First-principles data

Crystal; Symmetry; Case; Method; Remark; Result
monoclinic ZrO2; P21/c; Zn on Zr's site; HSE06; this charge state isn't settled; "d_min(Zn–O), q = +2 1.96 Å; Δr(Zn) from the lattice site, q = +2 0.81 Å; d_min(Zn–O), q = +1 2.01 Å; Δr(Zn) from the lattice site, q = +1 0.54 Å; d_min(Zn–O), q = 0 2.00 Å; Δr(Zn) from the lattice site, q = 0 0.31 Å"
Pb2ZrTiO6; R3m; Zn_{i}; HSE06; -; "d_min(Zn–O), q = +2 2.01 Å; d_min(Zn–O), q = +1 2.01 Å; d_min(Zn–O), q = 0 2.05 Å"
ceria (CeO2); -; Zn_{Ce}; r2SCAN; -; "d_min(Zn–O), q = +1 2.00 Å; Δr(Zn) from the lattice site, q = +1 0.74 Å; d_min(Zn–O), q = 0 2.01 Å; Δr(Zn) from the lattice site, q = 0 0.59 Å; d_min(Zn–O), q = -2 2.05 Å; Δr(Zn) from the lattice site, q = -2 0.64 Å"
anatase TiO2; I41/amd; Zn on Ti's site; HSE06; this charge state isn't settled; "d_min(Zn–O), q = -2 2.02 Å; Δr(Zn) from the lattice site, q = -2 0.00 Å"
ferroelectric LiNbO3; -; Zn_{Nb}; r2SCAN; -; "d_min(Zn–O), q = -3 2.01 Å; Δr(Zn) from the lattice site, q = -3 0.02 Å"
cuprite (Cu2O); -; Zn_{i}; HSE06; -; "d_min(Zn–O), q = +1 2.29 Å; d_min(Zn–Cu), q = 0 2.41 Å"
rutile GeO2; P42/mnm; interstitial Zn; r2SCAN; -; d_min(Zn–O), q = +2 1.85 Å
C-type Y2O3; -; Zn_{Y}, 24d Wyckoff site with 6 oxygen neighbors, average site–O distance 2.28 Å; HSE06; -; "d_min(Zn–O), q = +2 2.00 Å; Δr(Zn) from the lattice site, q = +2 0.64 Å; d_min(Zn–O), q = +1 1.96 Å; Δr(Zn) from the lattice site, q = +1 0.59 Å; d_min(Zn–O), q = -3 2.04 Å; Δr(Zn) from the lattice site, q = -3 1.29 Å"
cubic SrTiO3; Pm-3m; Zn_{i}; r2SCAN; -; d_min(Zn–O), q = +2 1.94 Å
ordered Hf0.5Zr0.5O2; Cmmm; Zn_{i}; r2SCAN; -; d_min(Zn–O), q = +1 1.92 Å
hafnon (HfSiO4); -; Zn_{Hf}; r2SCAN; this charge state isn't settled; "d_min(Zn–O), q = +1 1.87 Å; Δr(Zn) from the lattice site, q = +1 0.39 Å"
A-La2O3; -; Zn_{La}; HSE06; this charge state isn't settled; "d_min(Zn–O), q = +3 1.96 Å; Δr(Zn) from the lattice site, q = +3 0.51 Å; d_min(Zn–O), q = +2 1.96 Å; Δr(Zn) from the lattice site, q = +2 0.53 Å"
MgO; Fm-3m; Zn on Mg's site; r2SCAN; -; "d_min(Zn–O), q = +1 2.02 Å; Δr(Zn) from the lattice site, q = +1 0.00 Å"